Calculated properties

GdAuSn (space group P63mc), (10-10) surface, 12.1 Å film by r2SCAN -> net magnetization 2.44 Bohr magnetons per atom
Bi₂NiF₈ (space group C2/m) by BEEF-vdW (remark: not the ground state) -> net magnetization 0.18 Bohr magnetons per atom
YCo2Ga2 (space group P4/nmm), (100) surface, 8.1 Å film by PBEsol -> net magnetization 0.10 Bohr magnetons per atom
Fe₃Si₄ (space group C2/m) by LDA+SOC -> net magnetization 0.31 Bohr magnetons per atom
Fe₂BaSi₂ (space group I4/mmm), (101) surface, 7.6 Å film by HISS -> net magnetization 1.00 Bohr magnetons per atom
Sn₄CoMn, (100) thin film, about 10 Å thick by r2SCAN -> net magnetization 0.73 Bohr magnetons per atom
Cs4RhO4 (space group I4/m) by r2SCAN (remark: not the ground state) -> net magnetization 0.33 Bohr magnetons per atom
Co₃Fe₂Mn (space group Cmmm), (010) surface, 4.0 Å film by r2SCAN -> net magnetization 2.46 Bohr magnetons per atom
AgCoTi₄ (space group P4/mmm), (101) surface, 11.3 Å film by PBEsol -> net magnetization 0.00 Bohr magnetons per atom
FeNi2 (space group I41/amd), (101) surface, 10.3 Å film by r2SCAN -> net magnetization 1.50 Bohr magnetons per atom
RhLiRbF₆ (space group P312), (112̄0) surface, 5.3 Å film by r2SCAN+rVV10 -> net magnetization 0.11 Bohr magnetons per atom
Ca3CrN3 (space group Cmcm), (001) surface, 5.0 Å film by PBEsol -> net magnetization 0.14 Bohr magnetons per atom
FeIr2 (space group C2/m) by HSE12s (remark: not the ground state) -> net magnetization 1.40 Bohr magnetons per atom
V₃C (space group Pmmn), (100) surface, 8.3 Å film by r2SCAN+D3(BJ) -> net magnetization 0.22 Bohr magnetons per atom
Ni4Zn (space group I4/m), (110) surface, 11.8 Å film by PBEsol -> net magnetization 0.32 Bohr magnetons per atom
V7Co6, (10-11) film, about 8 Å thick, with Fe for the outermost Co by BEEF-vdW (remark: doubtful: the cells may differ in a second way, such as a distortion that only some of them made, so their differences needn't come from the stated change) -> net magnetization 0.18 Bohr magnetons per atom